DFT results

## methyl-terminated amorphous SiO2 with residual OH (2.8 Si-CH3 and 1.4 OH per nm²), a model of SiOCH, reaction [CHO2]* + Ru(EtCp)2 → EtCp* + [CHO2]Ru(EtCp) (Ru(EtCp)2 = bis(ethylcyclopentadienyl)ruthenium) at a full inhibitor layer of HCOOH (bound by HCOOH + OH* → CHO2* + H2O; 1.4 per nm²), lateral cell area 1.45 nm², under 10 Pa of gas
transition-state theory on r2SCAN+rVV10 results
remark: not checked against measurements; one patch of a glass that a learned potential made; the slab may have a lower form; with estimated vibrations
Arrhenius-form activation energy for release of the gaseous product from the surface at 250 °C: 1.05 eV
log10(A_des / s⁻¹) for the gaseous product at 250 °C: 16.9
log10 of the desorption rate constant of the gaseous product in s⁻¹ at 250 °C: 6.7

## gaseous SeF5, name: selenium pentafluoride
binary-encounter-Bethe (BEB) theory on Hartree-Fock orbitals with an ωB97M-V threshold results
remark: not checked against measurements
200 eV total electron ionisation (EI) cross-section: 6.76 Å²
500 eV total electron ionisation (EI) cross-section: 4.59 Å²
1000 eV total electron ionisation (EI) cross-section: 2.96 Å²

## (100)-oriented orthorhombic Hf0.5Zr0.5O2 on amorphous SiO2, Hf atom (bonded to 7 O at 1.93 to 2.26 Å; 2.7 Å from the defect's centre; 1.3 Å into the orthorhombic Hf0.5Zr0.5O2 from the interface) at interstitial H (charge +1; 4.0 Å into the orthorhombic Hf0.5Zr0.5O2 from the interface) in a stack
r2SCAN ΔSCF on HSE06 geometries results
remark: atoms' shifts narrowly missed their lab check; one small model of the interface; the alloy is an ordered stand-in; the frozen core made Hf's shifts 21% too large in test molecules
Hf 4f core-level shift relative to the same atom in the defect-free structure: 0.24 eV

## an extra Ga atom in amorphous SiOₓ with x = 1.5, mean over cells' lowest sites
r2SCAN+rVV10 on r2SCAN geometries results
remark: not checked against measurements; the glass is a bond-switching model
ε(0/+) − Ev: 1.84 eV

## the reaction SiH2F2* → SiHF2* + H* on Ni/Si-terminated NiSi(010) (axes b < a < c)
harmonic transition-state theory on RPBE//rev-vdW-DF2 results
log10 of the forward rate coefficient in s⁻¹ at 200 °C: 11.7
log10 of the forward rate coefficient in s⁻¹ at 300 °C: 12.0
log10 of the forward rate coefficient in s⁻¹ at 400 °C: 12.2
log10(k_rev/s⁻¹) at 300 °C, per site at unit coverages: 7.6
base-10 logarithm of the reactive sticking coefficient at 300 °C: -3.2

## NiCl2(10-14) surface, reaction Ni(Me2amd)* + Cl* + H(Me2amd)(g) → Ni(Me2amd)2* + HCl(g) (Me2amd = N,N'-dimethylacetamidinate) at a top Ni atom (originally bonded to 5 Cl), 1.44 nm² supercell
HSE06-D3(BJ)//r2SCAN+rVV10 results
remark: not checked against measurements
reaction energy ΔE for taking up the ligand: 0.41 eV

## InGaZnO4 (No. 10), O_i defect, Ga and Zn ordered in rows, charge -2, atom: Zn with 6 O at 2.01 to 2.38 Å, 2.1 Å from the defect
HSE06 ΔSCF on r2SCAN geometries results
remark: such values missed their lab check, which had only other elements
ΔEB(Zn 2p) relative to the perfect crystal: -0.97 eV

## the reaction Al(N(CH3)2)2Br* → Al(N(CH3)2)2* + Br* on Al-terminated γ-TiAl(110)
harmonic transition-state theory on RPBE//rev-vdW-DF2 results
log10 of the forward rate coefficient in s⁻¹ at 200 °C: 9.8
log10 of the forward rate coefficient in s⁻¹ at 300 °C: 10.3
log10 of the forward rate coefficient in s⁻¹ at 400 °C: 10.7
log10(k_rev/s⁻¹) at 300 °C, per site at unit coverages: 10.0
base-10 logarithm of the reactive sticking coefficient at 300 °C: 0.0

## clean Ru(0001) single-crystal surface, ordered monolayer of the thiol C11H22S (R-SH → RS* + ½ H2, R = undec-10-enyl), coverage 3.97 molecules nm⁻², 1 per surface cell
BEEF-vdW on rev-vdW-DF2 geometries results
remark: not checked against measurements
per-molecule reaction energy ΔEr (from the uncoated surface and gaseous reactant, ΔEr < 0 favorable): -2.29 eV
work function of the unfunctionalized surface: 5.23 eV

## substitutional Ag on the W site in freestanding 2H-WS2 monolayer
r2SCAN+rVV10 results
remark: a lower bound, as the guest's own compounds aren't counted; not checked against measurements
neutral dopant formation energy in W-rich conditions with fcc Ag as the dopant reference: 6.57 eV
neutral dopant formation energy in S-rich conditions with fcc Ag as the dopant reference: 4.02 eV

## gas-phase dissociation InCpMe → InMe + Cp
PBE0-D3(BJ)//ωB97X-D3(BJ) results
remark: not checked against measurements
dissociation energy at 0 K: 1.21 eV

## OH adsorbed on Si-terminated CoSi2(111) precovered with 5.4 SiCl per nm², 1.12 nm² cell
RPBE//rev-vdW-DF2 results
remark: the same calculation in rev-vdW-DF2 missed its lab check on clean surfaces
formation energy (reference species: H2O(g), H2(g)): -0.36 eV
ΔE_ads relative to the clean surface (positive = weaker adsorption): 0.03 eV

## wurtzite Al0.83Sc0.17N alloyed with Gd at 2.08% of the cation sites, cell and ions relaxed to zero stress, single Al39Sc8GdN48 SQS cell
r²SCAN results
vL along c at constant D: 9.55 km/s

## V_O + N near the interface of a-Al2O3 on bixbyite In2O3(001), z = 5.2 Å into amorphous Al2O3, with z = 0 at interface 1
r²SCAN results
remark: one site in one model; one charge is only metastable; includes a wider rearrangement of the stack; the same calculation in HSE06 missed its lab check
thermodynamic charge transition level ε(+2/+1) above the valence-band maximum of bixbyite In2O3: 2.32 eV
thermodynamic charge transition level ε(+2/-1) above the valence-band maximum of bixbyite In2O3: 1.68 eV

## *CH3N(CH3)CH2CHN(C)CH3 → *CH3N(CH2)CH2CHN(C)CH3 + *H on the Al/Co-terminated CoAl(110) facet
optB88-vdW//rev-vdW-DF2 results
remark: not checked against measurements
reaction energy relative to isolated adsorbed species, without coadsorbate interactions: -0.25 eV

## ScAl7N8 (Cm), Ag on Sc's site, an ordered alloy, with the pure elements as reservoirs
HSE results
remark: a hybrid suits this metal reservoir poorly; not checked against measurements
defect formation energy ΔHD,q (q = -2, EF = EV): 13.15 eV